Computed values

harmonic transition-state theory on rev-vdW-DF2 gives the reaction Ir(cyclo[C(CH2)CHCHCHCH])(chd)* → Ir(chd)* + cyclo[C(CH2)CHCHCHCH]* on Ir(111) (chd: 1,3-cyclohexadiene) (remark: this method missed its lab check on barriers; an adsorbate's ring lies on the surface, and has nearly left its metal) a log10 of the forward rate constant in s⁻¹ at 200 °C of 10.1, a log10 of the forward rate constant in s⁻¹ at 300 °C of 10.7 and a log10 of the forward rate constant in s⁻¹ at 400 °C of 11.1.

harmonic transition-state theory on optB88-vdW//rev-vdW-DF2 gives the reaction Rh(acac)(cod)* → Rh(acac)* + cod* on Rh(211) precovered with 4.5 Si per nm² (1.78 nm² cell, acac: acetylacetonate, cod: 1,5-cyclooctadiene) (remark: the same calculation in rev-vdW-DF2 missed its lab check on clean surfaces' barriers; DFT didn't follow the whole path; may be too fast, as any rise to the separated fragments isn't counted) a log10 of the forward rate constant in s⁻¹ at 200 °C of 3.4, a log10 of the forward rate constant in s⁻¹ at 300 °C of 5.3, a log10 of the forward rate constant in s⁻¹ at 400 °C of 6.6 and a log10 of the fraction of gas-phase collisions with the surface that lead to reaction at 300 °C of 0.0.

harmonic transition-state theory on optB88-vdW//rev-vdW-DF2 gives the reaction MoO2(acac)2* → MoO2(acac)* + acac* on Mo(110) precovered with 14.3 Zn per nm² (1.75 nm² cell, acac: acetylacetonate) (remark: the same calculation in rev-vdW-DF2 missed its lab check on clean surfaces' barriers; DFT didn't follow the whole path; may be too fast, as any rise to the separated fragments isn't counted) a log10 of the forward rate constant in s⁻¹ at 200 °C of 2.8, a log10 of the forward rate constant in s⁻¹ at 300 °C of 4.7, a log10 of the forward rate constant in s⁻¹ at 400 °C of 6.0 and a log10 of the fraction of gas-phase collisions with the surface that lead to reaction at 300 °C of 0.0.

harmonic transition-state theory on RPBE//rev-vdW-DF2 predicts that the bond-breaking step H₂O* → OH* + H* on chlorine-precovered ruthenium (0001), 6.9 Cl nm⁻² (supercell area of 1.02 nm²) has a log10 of the forward rate constant in s⁻¹ at 200 °C of -0.1, a log10 of the forward rate constant in s⁻¹ at 300 °C of 2.3, a log10 of the forward rate constant in s⁻¹ at 400 °C of 4.0, a log10 of the reverse rate constant in s⁻¹ at 300 °C, per site at unit coverages of 8.5 and a decadic logarithm of the reactive sticking coefficient at 300 °C in the absence of blocking by the layer of -13.4.

harmonic transition-state theory on optB88-vdW//rev-vdW-DF2 gives the reaction Ru(chd)(CO)3* → Ru(cyclo[CH2CHCHCHCHCH])(CO)3* + H* on Al-terminated RuAl(100) precovered with 1.2 chd per nm² (1.61 nm² cell, chd: 1,3-cyclohexadiene) (remark: the same calculation in rev-vdW-DF2 missed its lab check on clean surfaces' barriers; may be too fast, as any rise to the separated fragments isn't counted) a log10 of the forward rate constant in s⁻¹ at 200 °C of 2.9, a log10 of the forward rate constant in s⁻¹ at 300 °C of 4.8 and a log10 of the forward rate constant in s⁻¹ at 400 °C of 6.2.